{"compound": "Li2SiTeSe2", "space_group": "Cmc21", "method": "DFT-PBEsol", "mean atomic volume [Å^3/atom]": 25}
{"compound": "orthorhombic K₂AgAuZrTe₄", "space_group": "C222, #21", "method": "revTPSS", "mean atomic volume [Å^3/atom]": 33}